Calculated properties

compound	space group	theory	mean energy of a set of vacancies [eV]
Th4HfGe3	I4/mcm	PBEsol	1.52
CaZrSb2	R-3m	r²SCAN	2.28
InZr	P4/mmm, tetragonal	r²SCAN	1.62
RuHf₃Si₃	Cmcm, orthorhombic	r²SCAN	2.46
fluorite-type In₂Au	-	PBEsol	0.84
Ni₂ZrSi₂	I4/mmm, tetragonal	r²SCAN	1.80
YMn2Si2	I4/mmm	r²SCAN	2.43
PdMn₄	I4/m, tetragonal	r²SCAN	1.45
ordered YGe₀.₅Si₀.₅	P2₁/m, monoclinic	r²SCAN	1.96
B2 NiMn	-	r²SCAN	1.29
Cu8Ge3	C2/m	r²SCAN	0.26
Ti6AlGe	P-6m2	r²SCAN	2.00